Simulation summary

Task: estimate the HSE06 result for interstitial fluorine near the interface between amorphous HfO2 and the underlying amorphous InGaZn4O7 (0.4 Å into the amorphous InGaZn4O7 from interface 2, bonded to 2 Hf at charge +1, bonded to 1 Hf at charge -1) (remark: one site in one model; the defect moves or rebonds away from this site).
Answer: net spin moment of the cell at charge +1 0.00 μ_B, closest-neighbor bond length of the F atom, to Hf, charge state +1 2.107 Å and IAO charge of the F atom, charge state +1 -0.54 e

Q: What does r2SCAN on HSE06 geometries give for silicon replacing aluminum paired with zinc replacing aluminum in wurtzite aluminum nitride (charge +1, spin 1/2, about C1 symmetry, nucleus: Al with 4 N at 1.86 to 1.92 Å, 1.9 Å from the atom with the most spin)?
A: The ²⁷Al C_Q is -4.15 MHz and the net unpaired spin inside the atomic Voronoi polyhedron is -0.002 electrons.

Task: estimate the HSE06 on r2SCAN geometries result for an O atom (bonded to 4 In at 2.07 to 2.37 Å) in non-crystalline In–Ga–Zn oxide with [In]:[Ga]:[Zn] = 4:1:1 (defect-free, quenched sample 7) (remark: such values missed their lab check; a learned potential made the glass).
Answer: NQCC C_Q for ¹⁷O 3.19 MHz

Q: What does r2SCAN molecular dynamics give for a recoiling As atom in AlAs (space group F-43m) (bonded to 4 Al, 144-atom cell at 0 K, kicked about 3° off [110], 33° from pointing at a bonded neighbour, on a line that passes 0.2 Å from the As atom 4.0 Å ahead, one trajectory after a recoil of 32.6 eV)?
A: The excess potential energy over the defect-free crystal at t = 6.18 fs is 1.94 eV, the excess potential energy over the defect-free crystal at t = 8.74 fs is 3.82 eV, the excess potential energy over the defect-free crystal at t = 12.78 fs is 6.45 eV, the excess potential energy over the defect-free crystal at t = 18.66 fs is 6.36 eV, the excess potential energy over the defect-free crystal at t = 26.61 fs is 9.16 eV and the excess potential energy over the defect-free crystal at t = 40.96 fs is 13.11 eV.

Q: What does r2SCAN give for cubic cadmium telluride (space group F-43m) (in biaxial tension in (100), equal strains in the plane, free along its normal)?
A: The strain energy E_s at biaxial strain ε = 12% is 95.2 meV atom⁻¹, the strain energy E_s at biaxial strain ε = 14% is 124.8 meV atom⁻¹, the strain energy E_s at biaxial strain ε = 16% is 158.3 meV atom⁻¹ and the strain energy E_s at biaxial strain ε = 18% is 196.7 meV atom⁻¹.

Task: estimate the HSE06 result for arsenic replacing oxygen in HZO (space group Cmmm) (on the 4g site with 1 Hf + 2 Zr neighbours at a mean 2.10 Å, with the pure elements as reservoirs) (remark: not checked against measurements).
Answer: formation energy with the Fermi level at midgap 7.06 eV, favoured charge state with the Fermi energy at the middle of the band gap 5 e, ΔE_f(q = +5) with the Fermi energy at the VBM -6.34 eV, ΔE_f(q = +3) with the Fermi energy at the VBM -0.94 eV and ΔE_f(q = -1) with the Fermi energy at the VBM 12.00 eV

Q: What does ωB97M-V//ωB97X-D3(BJ) give for the gas-phase dissociation Mo(C2Me2)(CO)5⁺ → Mo(C2Me2)(CO)4⁺ + CO (C2Me2: 2-butyne) (remark: not checked against measurements; far from the other functionals)?
A: The ΔE of dissociation at 0 K is 0.98 eV.

Task: estimate the r2SCAN result for tetragonal niobium trialuminide (space group I4/mmm) (D022 structure, in biaxial tension in (110), equal strains in the plane, free along its normal) (remark: past the first instability in r2SCAN).
Answer: strain energy E_s at biaxial strain ε = 14% 461.3 meV atom⁻¹, strain energy E_s at biaxial strain ε = 16% 569.6 meV atom⁻¹, strain energy E_s at biaxial strain ε = 18% 681.3 meV atom⁻¹, strain energy E_s at biaxial strain ε = 20% 794.9 meV atom⁻¹, strain energy E_s at biaxial strain ε = 22% 908.8 meV atom⁻¹ and strain energy E_s at biaxial strain ε = 24% 1022.3 meV atom⁻¹

Q: What does rev-vdW-DF2 give for SiBr3I_ads → SiBr2I_ads + Br_ads on silicon-terminated Mo5Si3(110) (remark: not checked against measurements)?
A: The reaction energy with each species adsorbed separately is -1.90 eV.

Task: estimate the DD-PBE0 on HSE06 geometries result for rhenium replacing silicon in zincblende GeSi (an ordered alloy, charge 0, spin 1/2, about D2d symmetry, nucleus: Si with 4 Ge at 2.40 to 2.41 Å, 3.94 Å from the atom with the most spin, mean of 4 alike).
Answer: net unpaired spin inside the atomic Voronoi polyhedron -0.004 electrons

Q: What does optB86b-vdW on r2SCAN geometries give for lanthanum replacing silicon in cubic trimolybdenum silicide (space group Pm-3n) (remark: not checked against measurements)?
A: The defect formation energy of dissolved La, chemical potentials fixed by bulk La and bulk Si is 6.05 eV.

Task: estimate the r2SCAN result for a regular As-As bond near the interface of Al2O3 on As-terminated In0.5Ga0.5As(001) (1.2 Å into the In0.5Ga0.5As from interface 2, the lower As-terminated (001) face of In0.5Ga0.5As against Al2O3, total charge 0, reaction: among the atoms of As-As + HF, a step that breaks As-H, As-As and Al-F and forms As-As, As-H, Al-O, Al-F, O-Al and Al-F) (remark: one path at one site in one model; not checked against measurements).
Answer: reaction energy, ΔE -0.95 eV

Q: What does LC-ωPBE-D3(BJ)/SMD//B3LYP-D4 give for the aqueous MoO2(OH)-OMoO2OH + HF + H3O⁺ reaction (Mo–O cleavage, MoO3 cluster model) (3 further explicit waters, etchant at 1 mol/L, its parts already together, an alternative to the lowest path found, a path on which the metal first binds the new group) (remark: this method missed its lab check; the metal has fewer neighbors than in many solids, so may react far more easily than its film; the metal may hold too few waters; ωB97M-V's barriers on metals are below measured ones; forms with a further bridge, which can be much lower, were left out)?
A: The Δ‡G at 25 °C (greatest increase from the reactants or any preceding local minimum) is 35.6 kJ mol⁻¹.

Q: What does r2SCAN give for a Zn atom (bonded to 4 O; 2.50 Å from the defect) at interstitial H (charge +1; as a hydroxyl; nearest metals In at 2.5 Å, Zn at 2.5 Å, Zn at 2.6 Å, Zn at 2.8 Å and Zn at 2.8 Å) in amorphous oxide of In and Zn in the atomic ratio 1:5 (remark: not checked against measurements; a learned potential made the glass; includes a lasting rearrangement of the glass; without the cell's charged background, about 0.2 eV higher per unit of positive charge; with the core hole its sign may differ)?
A: The Zn 1s binding energy shift in the initial-state approximation, relative to the Zn mean in the pristine film is 0.29 eV and the initial-state Zn 1s core-level binding energy shift relative to the same atom in the defect-free structure is -0.05 eV.

Task: estimate the ωB97X-D3(BJ) result for the gas-phase oxidative addition Ru(CH3)Cp(CO) + CH3OH → RuH(CH3O)(CH3)Cp(CO) (remark: the path may end in a higher isomer of the product).
Answer: net atomic charge of Ru in the product from Hirshfeld population analysis 0.44 e

Task: estimate the RPBE on r2SCAN geometries result for amorphous Ti47N33O20 with one Ti atom replaced by Pd (mean over sites) (remark: not checked against measurements; a learned potential made the glass).
Answer: site-substitution energy against elemental bulk Pd and Ti 3.13 eV

Task: estimate the r2SCAN+rVV10//rev-vdW-DF2 result for AlHF2 adsorbed on the Pt (111) facet (remark: the same calculation in rev-vdW-DF2 missed its lab check on binding energies).
Answer: adsorption free energy in the harmonic approximation at 200 °C and 10 Pa -0.10 eV, adsorption free energy in the harmonic approximation at 300 °C and 10 Pa 0.13 eV and adsorption free energy in the harmonic approximation at 400 °C and 10 Pa 0.35 eV

Task: estimate the r2SCAN ΔSCF result for the nearest metal to an H on metal at an O vacancy holding one H (charge -1; with two electrons trapped on metals) in amorphous In-Ga-Zn oxide (In:Ga:Zn = 2:1:2) (remark: not checked against measurements; a learned potential made the glass; most sites may ionize in a larger cell; some sites aren't minima in HSE06; some sites include a lasting rearrangement of the glass; most sites are probably less stable than at charge +1).
Answer: site-to-site variation (1σ) in the In 3d core-level shift across the 10 sites where the atom in question is In 0.18 eV

Task: estimate the RPBE result for Ru at the coherent interface of Rh(111) with Ru(0001) (one solute atom per 0.75 nm², matched at 1:1 surface cells, rotated by 0°, Ru strained by -0.6% and -0.6%) (remark: the same calculation in r2SCAN missed its lab check; an idealized interface, with no sites tried inside the Ru; the conductor would break within itself first).
Answer: change in Griffith work of interfacial separation per solute atom (Rice-Wang, negative if embrittling), solute on the ruthenium fracture surface 1.16 eV

Q: What does DD-PBE0 on HSE06 geometries give for boron replacing gallium paired with manganese replacing gallium in wurtzite gallium nitride (space group P63mc) (charge +2, spin 1, about Cs symmetry, nucleus: Ga with 4 N at 1.93 to 2.01 Å, 3.18 Å from the atom with the most spin, mean of 2 alike)?
A: The ⁶⁹Ga quadrupole coupling constant is 19.7 MHz and the net unpaired spin inside the atomic Voronoi polyhedron is 0.009 electrons.

Task: estimate the HSE06 (relaxed in HSE06) result for O-site F in amorphous Ga-Zn mixed oxide ([Ga]:[Zn] = 1:5) (at an O site originally bonded to Ga at 1.80 Å, Ga at 1.82 Å, Zn at 1.96 Å) (remark: a learned potential made the glass; not checked against measurements; one site in one model; includes a lasting rearrangement of the glass).
Answer: reaction energy for filling the oxygen vacancy with ½F2 (charge state 0 → +1, Fermi level at the CBM, negative if favorable) -4.38 eV and reaction energy for filling the oxygen vacancy with ½F2 (charge state +2 → +1, Fermi level at the CBM, negative if favorable) -6.04 eV

Q: What does PBEsol ΔSCF on r2SCAN+rVV10 geometries give for a surface Ni atom (bonded to 4 Si, and to N and Ta of the adsorbate; 0.4 Å above the adsorbate-free surface's top heavy atom) beside reacted Ta(NMe2)5 (split into C8H24N4Ta (on Ni and Si) and C2H6N (on Ni and Si)) on NiSi(010) (clean surface, Pnma indexing, b = shortest axis) (coverage 0.44 per nm²) (remark: its lab check passed, but had no case like this; the thin slab distorts; the surface is metastable, as it has a lower form; its calibration, in a metal, may not carry over; other products may be lower)?
A: The Ni 2p3/2 core-level binding energy (CLBE, Fermi-level reference, aligned to one measured peak) is 853.13 eV.

Task: estimate the DD-PBE0 on HSE06 geometries result for bromine replacing oxygen in monoclinic hafnium oxide (space group P21/c) (charge +2, spin 1/2, on the O site with 3 Hf at a mean 2.08 Å, about C1 symmetry, nucleus: Br with 2 O at 2.34 to 2.55 Å and 4 Hf at 2.52 to 3.00 Å, part of the defect, 2.34 Å from the atom with the most spin) (remark: this charge is never the stable one; the isotropic part lacks core polarization).
Answer: isotropic ⁷⁹Br hyperfine coupling a 166 MHz and anisotropic ⁷⁹Br hyperfine constant b (A∥ = a + 2b) 303 MHz

Task: estimate the rev-vdW-DF2 result for the band of the skeletal bend at N bonded to two C and two W (mixed with the skeletal bend at W bonded to N and 10 W; the 3rd highest in wavenumber of 3 such; one mode per cell) at the reacting site after the step SiMe3(NMe2) → SiMe3* + NMe2* on clean W(110) (1.1 nm² cell) (remark: not checked against measurements; the product may have lower forms).
Answer: IR intensity per cell with the field normal to the surface 0.0 km/mol

Task: estimate the r2SCAN result for an ordered alloy formed by replacing 1 out of every 16 Cu atoms with Au in copper (space group Fm-3m) (neutral Cu15Au cell of symmetry Im-3m, in tension along [110], other stresses relaxed) (remark: not checked against measurements; earlier instabilities weren't tested).
Answer: ideal tensile strength σ_ideal at the first Cauchy stress maximum 4.82 GPa, ε_eng at peak tensile stress 7.5 % and change in ideal tensile strength relative to the pure host -11.3 %

Task: estimate the LAK on r2SCAN geometries result for an O atom (bonded to 2 In and 1 Ga; 2.78 Å from the defect) at an O vacancy (charge 0; the missing O was bonded to 3 In and 1 Ga; nearest metals Ga at 1.5 Å, In at 2.0 Å, In at 2.4 Å, In at 2.5 Å and Ga at 3.5 Å) in amorphous oxide of In and Ga in the atomic ratio 1:1 (remark: such values missed their lab check; a learned potential made the glass).
Answer: NQCC C_Q for ¹⁷O 5.91 MHz

Task: estimate the RPBE on rescaled r2SCAN geometries result for interstitial C paired with Mo substituting for Ru in hexagonal ruthenium (space group P63/mmc) (96-site supercell) (remark: not checked against measurements; only an order of magnitude, with no vibrational entropy).
Answer: log10 of the equilibrium association constant K = [XY]/([X][Y]) in dilute solution at 100 °C (pair and free-solute concentrations per host atom) 3.4 and log10 of the equilibrium association constant K = [XY]/([X][Y]) in dilute solution at 400 °C (pair and free-solute concentrations per host atom) 2.3

Q: What does BEEF-vdW on rev-vdW-DF2 geometries give for an ordered monolayer of the amine C10H6F17N (R-NH2 → RNH2*, R = 1H,1H,2H,2H-perfluorodecyl) on bare NiAl(110) (2.89 molecules per nm², 1 per cell) (remark: not checked against measurements)?
A: The per-molecule reaction energy ΔE_r (from the uncoated surface and gaseous reactant, ΔE_r < 0 favorable) is -1.45 eV and the bare-surface work function Φ_0 is 4.91 eV.

Q: What does PW6B95-D3(BJ)//ωB97X-D3(BJ) give for the gas-phase silylation Sc(Me-amd)3 + SiH4 → Sc(Me-amd)2(SiH3) + HMe-amd (HMe-amd: N,N'-dimethylacetamidine, Me-amd: N,N'-dimethylacetamidinate) (remark: not checked against measurements)?
A: The Δ_rH(298 K) is 165.4 kJ mol⁻¹.

Task: estimate the r2SCAN+rVV10 result for layered hexagonal Al0.75Sc0.25N with its layers held flat and As on 4.17% of the anion sites (stress-free, one quasi-random Al36Sc12N46As2 cell).
Answer: effective coordination of As atoms 4.9 and mean interatomic distance from As to its bonded neighbors 2.327 Å

Q: What does r2SCAN+rVV10//rev-vdW-DF2 give for H loss from adsorbed CH3CH2I to give CH2CH2I* and H* on Rh(111) after preadsorption of 1.9 C5H5 per nm² (1.57 nm² cell) (remark: the same calculation in rev-vdW-DF2 missed its lab check on clean surfaces' barriers; an adsorbed state may be short-lived; only an estimate, as no saddle converged; the slab's lower magnetic state isn't used; further bonds break past the saddle)?
A: The reverse activation energy relative to the separately adsorbed products is 0.67 eV.

Task: estimate the r2SCAN+rVV10 result for Be-Zr co-doped wurtzite GaN with 4.17% Be and 4.17% Zr on the cation sites (stress-free, one quasi-random Ga44Be2Zr2N48 cell, uniform polarization reversal through the layered hexagonal structure) (remark: not checked against measurements).
Answer: ferroelectric switching barrier 429.2 meV per formula unit, energy of the switched state referenced to the as-built state, dopants staying on the same sites -1.4 meV per formula unit and P_s along c (ΔP/2) 132.8 μC/cm²